{"compound": "Sc₇As₂Te₂", "space_group": "Imm2, no. 44", "system": "neutral Te self-interstitial, vs. pure elements, 33 atoms/cell", "method": "LDA", "remark": "doubtful: it includes the strain energy of another functional's geometry", "E_f [eV]": -0.81}